Computed values

Sb4S3Te3 (C2/m) was studied in DFT-LDA, where its shortest nearest-neighbor distance equals 2.641 Å.

Within HSE, a (112̄0) slab of lithium niobite (LiNbO₂) (t_film = 7.2 Å) is found to have an E_vac − E_VBM of 3.3 eV.

Within r²SCAN, a (112̄0) slab of rhombohedral Ga₂SbBi (R3m, rhombohedral) (t_film = 4.5 Å) is found to have a surface energy of 0.4 J/m^2.

A tungsten-on-tantalum substitution in orthorhombic Li₂TaNbS₆ (Pmc2₁, orthorhombic) (on 1 of 4 sublattice sites) was studied in DFT-LDA (remark: doubtful), where its total magnetic moment per cell equals 0.111 Bohr magnetons and its max. atomic spin moment ms equals 0.027 Bohr magnetons.